Calculated properties

Crystal	System	Theory	Remark	Direct nonradiative multiphonon hole capture cross section at T = 300 K, initial charge state 0 [cm²]	Direct nonradiative multiphonon hole capture cross section at T = 150 K, initial charge state 0 [cm²]	Direct nonradiative multiphonon hole capture cross section at T = 450 K, initial charge state 0 [cm²]	Direct multiphonon rate coefficient for hole capture at T = 300 K into the defect with initial charge q = 0 [cm³/s]	Apparent activation energy E_σ for hole capture at charge 0, from the cross-section near 300 K [eV]
m-hafnium(IV) oxide	Ti_Hf defect, total spin moment of 1 μB in the +1 charge state and 0 μB in the 0 charge state	HSE06 + one-dimensional multiphonon theory	the host also self-traps holes; from an extrapolated curve; near or past the s-wave limit, so it only shows fast capture; such values missed their lab check badly, and real capture can be far faster	6e-16	7.8e-17	1.6e-15	4e-09	0.07